Simulation summary

[GGA-PBEsol] NaAuP2 (space group Cm): mean bond length between the Na site and its 3 nearest neighbours = 2.878 Å